Calculations on Th3AsN3 (space group R3m, rhombohedral) with HSE06 with spin-orbit coupling where it matters, at 300 K yield a m*_DOS,h (HSE06) of 0.72 m0.
Calculations on inverse spinel MgAl2O4 (space group P4122, tetragonal) with DFT-HSE06 yield a theoretical band gap of 7.09 eV.
Calculations on Gd2Co7 (space group R-3m) with DFT-r2SCAN yield an E_f of -0.08 eV per atom.
With r2SCAN+U, we obtain for PbVO3 (space group P4mm, tetragonal) a shear modulus of 45 GPa and a Young's modulus of 109 GPa.
With DFT-r2SCAN, we obtain for the (10-12) facet of Zr5N4 (space group P-3m1, trigonal) a specific surface energy of 1.87 J/m².
With DFT-r2SCAN, we obtain for Sc2Ni2Hg (space group Cmmm, orthorhombic) a mass per unit volume of 7.96 g/cm3, an energy relative to competing phases of 22 meV atom⁻¹, an E_coh of 4.04 eV per atom and an electronic density of states at the Fermi level N(E_F) of 0.67 per eV per atom.
With DFT-r2SCAN, we obtain for Sc3Bi2Te (space group P-3m1, trigonal) an E_f of -1.00 eV per atom.
Calculations on Ba16Mn7GeO32 (space group C2/m, monoclinic) with r2SCAN+U yield a B_0 of 105 GPa.